First-principles data

the study of doping limits (r²SCAN+rVV10, against HSE06's band edges) predicts that orthorhombic InNaRb₂As₂ (#72) has an n-type Fermi-level limit below E_C of -0.28 eV. G0W0 from r²SCAN predicts that triclinic Li₂N₂H₇As (#1) has a calculated electronic energy gap E_g in the G0W0 approximation of 3.87 eV. r2SCAN predicts that orthorhombic V₁₅HfB₁₆ (#25) has a magnetization M of 0.0 μB/atom. r2SCAN gives Ti7V2TlSnC8 (P3m1) a formation energy of -0.8 eV per atom. PBEsol predicts that triclinic Bi₄Ge₅BO₁₇F (#1) has a shear modulus of 34 GPa and a tensile modulus of 85 GPa. r²SCAN+rVV10 gives Ga3Sb2P (Cc) a magnetization M of 0.0 μB/atom. an optimally tuned hybrid (PBE-based) gives monoclinic Ca₃Li₄Si₂N₆ (#12) a calculated optimally tuned hybrid-functional separation between the lowest direct gap and the fundamental gap of 0.23 eV, a tuned fraction of short-range exact exchange of 25.0 % and a WF spread Ω for the orbital used to tune the hybrid of 1.50 Å². r2SCAN gives cubic Al₃Co₄Fe (#229) an atomic volume of 11 Å³ per atom. r2SCAN predicts that Na4Li5Mg6GaSb8O32 (I-4) has an atomic volume of 12 Å³ per atom. r2SCAN predicts that orthorhombic NiCaNa₂ (#63) has an atomic volume of 30 Å³ per atom. r2SCAN gives trigonal MoWTeSe₃ (0001) (#156) a surface energy per unit area of 0.0 J m-2. r2SCAN gives monoclinic SF₈ (#12) a r2SCAN-calculated ε_inf of 1.80. r2SCAN gives trigonal Zr₁₅C₁₃O₄ (#164) a bulk modulus K of 124 GPa. r2SCAN predicts that tetragonal BiCu₃Hf₄ (#139) has a mass density of 11.60 g cm⁻³, an energy above the convex hull of competing phases of 48 meV per atom, a cohesive energy (E_coh) of 5.09 eV per atom and a D(E_F) of 0.49 per eV per atom. r²SCAN+U predicts that monoclinic FeNi₅O₆ (#12) has a bulk modulus K of 206 GPa. PBEsol predicts that hexagonal ZnNi₂Mg₃Ac₃ (10-11) (#189) (without spin polarization) has a surface energy per unit area of 0.9 J m-2. r²SCAN+rVV10 predicts that cubic Pt₉Ge₂As₆ (331) (#225) has a surface energy per unit area of 1.1 J m-2. r²SCAN+rVV10 predicts that cubic Tc₂VAs (211) (#225) has an electron work function of 4.5 eV. r2SCAN gives hexagonal WZnN₂ (10-10) (#186) a surface energy per unit area of 2.2 J m-2. r2SCAN predicts that orthorhombic Tc₂P (013) (#62) has a surface energy per unit area of 2.1 J m-2. r²SCAN+rVV10 predicts that cubic RbAt (#221) has a shear modulus of 8 GPa and a tensile modulus of 21 GPa. DD-RSH-CAM with spin-orbit coupling predicts that trigonal Cd₃I₅ (#156) has a calculated difference between the lowest direct and fundamental band gaps (E_dir − E_g) in DD-RSH-CAM of 0.28 eV. HSEsol gives triclinic Zn₈Mg₃TlTe₁₂ (#1) an atomic volume of 30 Å³ per atom. r2SCAN predicts that Rb3ScAs2 (Ibam) has a shear modulus of 10 GPa and a tensile modulus of 24 GPa. r²SCAN+rVV10 predicts that MnIn15Te7Se16I (Cm) (remark: the magnetic order is undecided) has a highest magnetic moment on any atom of 4.25 Bohr magnetons, a magnetisation μ_0M of 0.04 T and a lowest energy among non-FM spin configurations, referenced to FM of 0.0 meV per magnetic atom. PBEsol gives KSbS2 (C2/c) a shallow-donor binding energy in the hydrogenic effective-mass approximation of 66.7 meV, an orbit radius of a donor electron in the hydrogenic model of 8.8 angstrom and a static dielectric constant for point-charge screening of 12.2. r²SCAN+U predicts that cubic OsCeRa₂O₆ (#225) has a magnetization M of 0.0 μB/atom. r2SCAN gives rhombohedral BaCa₆O₁₇P₄ (#166) a magnetization M of 0.0 μB/atom. r2SCAN predicts that cubic MnNb₁₅C₁₆ (#229) has an atomic volume of 11 Å³ per atom. PBEsol predicts that cubic Pd₁₅Ir₄Ti₁₃N₆ (#221) has a mass density of 10.31 g cm⁻³ and a D(E_F) of 0.50 per eV per atom. r²SCAN+rVV10 gives orthorhombic CuDyBaTe₃ (#63) an atomic volume of 31 Å³ per atom. r2SCAN predicts that Ra9Sn4O17 (I-4) has a formation energy of -2.5 eV per atom.